Simulation summary

r2SCAN+rVV10 gives a 2-atom Al cluster on TiN(111) terminated by a complete O layer at the positions of the next N layer (lowest-energy flat-lying configuration) (remark: an idealized termination) a d_min(Al-Al) in the cluster of 2.91 Å, a shortest bond length to surface O of 1.83 Å, a cluster net charge from Bader analysis of 3.57 e, a cluster net spin magnetic moment from Hirshfeld analysis of 0.0 μ_B and an adhesion energy relative to the free cluster frozen in its supported geometry (positive = bound) of 5.48 eV.

r2SCAN+rVV10//rev-vdW-DF2 gives the reaction CHCHCH* → CHCHC* + H* on Hf/N-terminated HfN(100) (remark: not checked against measurements; the program warned about an electronic state) a ΔrE for separately adsorbed species of 0.67 eV.

r2SCAN+rVV10 gives Cr adatom on free-standing 1L 1H-WSe2 with a V_W + 3V_Se defect complex of adjacent sites, cut from the upper face (binding site reached from above the sheet) (remark: this method missed its lab check) an out-of-plane position relative to the sheet centre plane of -0.06 Å.

r2SCAN+rVV10 on rescaled rev-vdW-DF2 geometries gives Ge substituting for one Si atom at a depth of 4.4 Å in Co/Si-terminated CoSi(100) (remark: the same calculation in rev-vdW-DF2 missed its lab check on pure metals; the slab may have a lower magnetic state; the clean slab may be magnetic) an energy to replace one silicon atom with germanium using the elemental solids as reservoirs of 1.04 eV.